DFT results

- amorphous HfO2 with 6.7 OH per nm², carrying the product of Ru(tmm)(CO)3 → Ru(tmm)(CO)2* + CO, H2 adsorbed, A = 1.19 nm², P = 10 Pa: transition-state theory on rev-vdW-DF2//r2SCAN+rVV10 (remark: not checked against measurements; one patch of a glass that a learned potential made) log10 of the equilibrium fractional coverage by the intact molecule, ignoring reactions (250 °C) -7.6
- TiN(100) (clean surface), reaction [C4H9S]* + AlHMe2 → Me* + [C4H9S]AlHMe (AlHMe2 = hydridodimethylaluminium) at a full inhibitor layer of butanethiol (bound by BuSH → C4H9S* + ½ H2; 5.6 per nm²), less one molecule per cell,, A = 1.78 nm², P = 10 Pa: transition-state theory on r2SCAN+rVV10 (remark: not checked against measurements; from a constrained structure, not a true saddle; other bonds change too; the products lie above the transition state; the reference layer relaxed to a lower form; the top may be a constrained point on the way into the layer; with estimated vibrations) log10 of the net rate per site in s⁻¹, ignoring competing reactions (150 °C) -4.8, log10 of the net rate per site in s⁻¹, ignoring competing reactions (250 °C) -4.1, log10 of the net rate per site in s⁻¹, ignoring competing reactions (350 °C) -3.8
- a-SiO$_{2}$ with a surface OH coverage of 4.1 per nm², tris(methylcyclopentadienyl)yttrium adsorbed on a full inhibitor layer of (dimethylamino)trimethylsilane (bound by SiMe3(NMe2) + H* → SiC3H9* + C2H7N; 2.8 per nm²), lateral cell area: 1.45 nm²: optB88-vdW//r2SCAN+rVV10 (remark: not checked against measurements; one patch of a glass that a learned potential made; the slab has a lower form) molecular adsorption energy (negative if bound) -1.04 eV
- bare W(110), reaction WF6 → WF5* + F*, 1.13 nm² cell: optB88-vdW//r2SCAN+rVV10 (remark: r2SCAN+rVV10 missed its lab check on barriers; a lower, reacted state exists) activation barrier (from the adsorbed state) 0.10 eV